Simulation summary

tetragonal CoPt₂Pd₂ (I4/mmm, no. 139); PBEsol; mean atomic volume 14.0 Å^3/atom
tetragonal LiAlSe₂ (lithium aluminum selenide) (P-4m2, no. 115); r2SCAN; mean atomic volume 22.9 Å^3/atom